DFT results

YScAlN3 [C2/c]; PW91 (remark: doubtful: it includes the strain energy of another functional's geometry); E_f: -1.72 eV/atom
VMoAs2 [P3m1]; DFT (LDA); E_f: -0.41 eV/atom
bulk Janus 3R-MoSSe; rev-vdW-DF2; E_f: -0.85 eV/atom
InGaAl2O6 [Cm]; DFT (LDA); E_f: -2.67 eV/atom
GaAlPBi [Pmm2]; DFT-PBE; E_f: -0.14 eV/atom
ZrSiO4 [Cmmm]; r²SCAN+D3(BJ); E_f: -3.12 eV/atom [measured: ZrSiO4 (α, I41/amd): formation enthalpy -2031.2 kJ/mol (298 K)]
Cu2InAlO4 [C2/m]; DFT (r2SCAN) (remark: doubtful: it includes the strain energy of another functional's geometry); E_f: -1.78 eV/atom
HfCoSi [F-43m]; MS2; E_f: -0.49 eV/atom
ZrTaC2 [P4/mmm]; optB86b-vdW; E_f: -0.85 eV/atom
CuAlTi2O6 [P4/mmm]; DFT-PBE; E_f: -1.89 eV/atom
InS (indium(II) sulfide) [C2/m]; PET-OMat-S (machine-learned potential) (remark: doubtful: it includes the strain energy of another functional's geometry); E_f: -0.49 eV/atom [measured: InS (Pnnm): formation enthalpy -138.1 kJ/mol (298.15 K)]
WS3 (tungsten(VI) sulfide) [P-421m]; optB88-vdW; E_f: -0.42 eV/atom